crystal & symmetry & theory & result \\
\hline
monoclinic Sc5Ga & Cm, #8 & r2SCAN & (ρλ)_max (worst transport axis) 319 ×10⁻¹⁶ Ω m² \\
orthorhombic SrNbO3 & Cmcm, #63 & r2SCAN & (ρλ)_max (worst transport axis) 237 ×10⁻¹⁶ Ω m² \\
monoclinic MnNi2Zn2 & C2/m, #12 & r2SCAN & (ρλ)_max (worst transport axis) 10.6 ×10⁻¹⁶ Ω m²; transport spin polarization Pt 57 % \\
orthorhombic Ba5Pt2Au & Cmcm, #63 & r2SCAN & (ρλ)_max (worst transport axis) 129 ×10⁻¹⁶ Ω m² \\